r²SCAN predicts that interstitial H in monoclinic AlBe2Gd3O8 [P2_1/c] has an effective volume of one added hydrogen atom of 4.9 Å^3 and a change in total magnetization of the cell upon insertion of one H atom of 0.14 μ_B.

r²SCAN predicts that interstitial H in ReIrSi2 [Fm-3m] has an effective volume of one added hydrogen atom of 4.5 Å^3 and a change in total magnetization of the cell upon insertion of one H atom of 0.00 μ_B.

r²SCAN gives interstitial H in orthorhombic Sc2Te3 [Fddd] an effective volume of one added hydrogen atom of -3.6 Å^3 and a change in total magnetization of the cell upon insertion of one H atom of 0.00 μ_B.

r²SCAN predicts that interstitial H in chalcopyrite SnMgAs2 [I-42d] has an effective volume of one added hydrogen atom of 14.3 Å^3 and a change in total magnetization of the cell upon insertion of one H atom of 0.00 μ_B.

r²SCAN gives interstitial H in antifluorite SnMg2 an effective volume of one added hydrogen atom of 3.3 Å^3 and a change in total magnetization of the cell upon insertion of one H atom of 0.00 μ_B.

r²SCAN gives interstitial H in trigonal Zn2MnP2 [P-3m1] an effective volume of one added hydrogen atom of 7.4 Å^3 and a change in total magnetization of the cell upon insertion of one H atom of 0.12 μ_B.

r²SCAN gives interstitial H in rock-salt CrN [Fm-3m] an effective volume of one added hydrogen atom of 4.0 Å^3 and a change in total magnetization of the cell upon insertion of one H atom of 0.05 μ_B.

GGA-PBEsol predicts that interstitial H in monoclinic BeZnCd2Te4 [Pc] has an effective volume of one added hydrogen atom of -0.1 Å^3 and a change in total magnetization of the cell upon insertion of one H atom of 0.00 μ_B.

r²SCAN predicts that interstitial H in trigonal HfMgN2 [P3m1] has an effective volume of one added hydrogen atom of 2.1 Å^3 and a change in total magnetization of the cell upon insertion of one H atom of 0.00 μ_B.

r²SCAN gives interstitial H in orthorhombic AlNdO3 [Imma] (remark: 4f moments left out) an effective volume of one added hydrogen atom of 3.7 Å^3 and a change in total magnetization of the cell upon insertion of one H atom of 0.00 μ_B.

r²SCAN gives interstitial H in rhombohedral Sn6InBiTe8 [R3m] an effective volume of one added hydrogen atom of 21.3 Å^3 and a change in total magnetization of the cell upon insertion of one H atom of 0.00 μ_B.

r2SCAN+U predicts that interstitial H in rhombohedral Al2NdCeO6 [R32] (remark: 4f moments left out) has an effective volume of one added hydrogen atom of 4.9 Å^3 and a change in total magnetization of the cell upon insertion of one H atom of 0.46 μ_B.

r²SCAN predicts that interstitial H in rhombohedral Ga2CaN2 [R-3m] has an effective volume of one added hydrogen atom of 8.4 Å^3 and a change in total magnetization of the cell upon insertion of one H atom of 0.96 μ_B.

r²SCAN predicts that interstitial H in rhombohedral ZrIn7Lu27N35 [R3] has an effective volume of one added hydrogen atom of 3.7 Å^3.

r²SCAN gives interstitial H in Ge3N4 [I-43d] (remark: in a cell of 28 atoms) an effective volume of one added hydrogen atom of 8.9 Å^3.

r²SCAN gives interstitial H in hexagonal Ga2MgN2 [P6_3/mmc] an effective volume of one added hydrogen atom of 1.3 Å^3 and a change in total magnetization of the cell upon insertion of one H atom of 0.98 μ_B.